We ran r²SCAN+U+rVV10 on O8 V3 Zn2 (space group P4_332, no. 212) and found that its net magnetic moment μ is 0.2 Bohr magnetons per atom.